{"compound": "monoclinic Cu4Al4S4Te3Se", "space_group": "Pm", "method": "PBEsol", "energy of mixing from CuAlSTe and CuAlSSe in the Ama2 structure [meV/atom]": -1.382}